Formula	Case	Theory	Remark	Result
InGaZnO4	PKA on the O sublattice, layered Ga/Zn-ordered structure (b < a < c), PKA bonded to 3 In and 1 Zn, 182-atom supercell at 0 K, recoil about 3° off [-100], 30° from aiming at a bonded neighbour, passing 1.1 Å from the In atom 1.9 Å ahead, one trajectory after a 17.2 eV recoil	r²SCAN molecular dynamics	may be off, as a trajectory didn't conserve energy well	kinetic energy of the struck atom (at 28.41 fs) 1.80 eV; kinetic energy of the struck atom (at 42.45 fs) 0.25 eV; kinetic energy of the struck atom (at 62.72 fs) 0.29 eV
Si3N4	PKA on the Si sublattice, β-Si3N4 type, single 106 eV recoil event from a site 4-fold coordinated by N, 182-atom simulation cell at 0 K, initial velocity tilted ≈3° from [0001] and 31° from head-on with a bonded atom, Si lying 2.9 Å along the initial line of flight and 0.1 Å off it	r²SCAN molecular dynamics	-	kinetic energy of the struck atom (at 36.84 fs) 0.81 eV; kinetic energy of the struck atom (at 55.32 fs) 0.42 eV; kinetic energy of the struck atom (at 83.38 fs) 0.23 eV; kinetic energy of the struck atom (at 123.72 fs) 0.48 eV; kinetic energy of the struck atom (at 183.8 fs) 0.31 eV; kinetic energy of the struck atom (at 276.33 fs) 0.22 eV
ordered In0.5Ga0.5As	PKA on the In sublattice, CuAu-ordered ZB, knock-on atom with 4 As neighbours, 144-atom box at 0 K, recoil direction [-0.48 -0.73 1], 14° off the nearest bond, undeflected path passing 0.6 Å from the As atom 2.5 Å ahead, single 10.9 eV recoil run	r²SCAN molecular dynamics	-	kinetic energy of the struck atom (at 76.12 fs) 0.56 eV; kinetic energy of the struck atom (at 113.61 fs) 0.39 eV; kinetic energy of the struck atom (at 166.11 fs) 0.05 eV; kinetic energy of the struck atom (at 248.61 fs) 0.33 eV; kinetic energy of the struck atom (at 376.11 fs) 0.21 eV; kinetic energy of the struck atom (at 556.11 fs) 0.29 eV
BN	PKA on the B sublattice, hexagonal BN structure, atom with 3 N neighbours, 192 atoms at 0 K, lattice from r2SCAN+rVV10, recoil direction [0.82 0.18 -1 0.92] (69° from a bond), passing 0.7 Å from the B atom 4.3 Å along the path, one run with a 35.7 eV recoil	r²SCAN molecular dynamics	-	kinetic energy of the struck atom (at 256.26 fs) 0.06 eV
HfO2	PKA on the Hf sublattice, monoclinic P2_1/c baddeleyite structure with a < b < c and β = 99°, CN = 7 (O), 192-atom cell, 0 K, knock-on about 3° from the direction straight at one bonded neighbour, 3° off aiming at a bonded neighbour, 112° to [001], line of flight 0.2 Å from the O atom 2.0 Å in front, one MD trajectory after a 51.4 eV recoil	r²SCAN molecular dynamics	-	kinetic energy of the struck atom (at 8.86 fs) 41.86 eV; kinetic energy of the struck atom (at 13.08 fs) 32.96 eV; kinetic energy of the struck atom (at 18.78 fs) 26.33 eV; kinetic energy of the struck atom (at 27.5 fs) 18.00 eV; kinetic energy of the struck atom (at 41.27 fs) 7.63 eV; kinetic energy of the struck atom (at 62.6 fs) 2.68 eV
WSe2	recoiling W atom, 2H polytype, bonded to 6 Se, 150-atom cell at 0 K, at r2SCAN+rVV10's lattice, kicked about 3° off [10-10], 65° from pointing at a bonded neighbour, on a line that passes 1.5 Å from the W atom 2.9 Å ahead, one trajectory after a recoil of 29.7 eV	r²SCAN molecular dynamics	-	kinetic energy of the struck atom (at 1057.03 fs) 0.13 eV